Simulation summary

1. In<sub>2</sub>Al<sub>2</sub>SSe<sub>3</sub> (Pm, monoclinic): PET-MAD-S 1.6+D3(BJ) (machine-learned potential) formation energy -0.80 eV per atom
2. CsSbF<sub>4</sub> (C2, monoclinic): r2SCAN+D3(BJ)-ATM formation energy -2.74 eV per atom
3. LaNi<sub>2</sub>SnP (P4/nmm, tetragonal): r2SCAN formation energy -0.78 eV per atom
4. kotulskite (PdTe) (P63/mmc): PET-OMat-S (machine-learned potential) formation energy -0.37 eV per atom [expt.: formation enthalpy = -39 kJ/mol (298 K)]
5. IrAg<sub>2</sub>Zn<sub>6</sub> (C2/m, monoclinic): SevenNet-l3i5 (machine-learned potential) formation energy -0.15 eV per atom
6. Ti<sub>3</sub>MoCo<sub>2</sub> (Cmmm, orthorhombic): optPBE-vdW (remark: doubtful: it includes the strain energy of another functional's geometry) formation energy -0.34 eV per atom
7. CeCuAl (P-62m, hexagonal): PET-OMat-S (machine-learned potential) formation energy -0.32 eV per atom
8. Ge<sub>2</sub>Mg<sub>2</sub>Se<sub>2</sub>STe (Cm, monoclinic): PBEsol formation energy -0.67 eV per atom
9. K<sub>4</sub>AuCuAs<sub>2</sub> (C2/m, monoclinic): PBEsol formation energy -0.41 eV per atom
10. AgAu<sub>5</sub>Ge<sub>2</sub> (Amm2, orthorhombic): PBEsol formation energy 0.04 eV per atom
11. AgC2S2O6F6 (P-1), sheet, 1 layer: r2SCAN+rVV10 formation energy -1.39 eV per atom
12. CaMgAl (P-62m, hexagonal): SG4 (remark: doubtful: it includes the strain energy of another functional's geometry) formation energy -0.14 eV per atom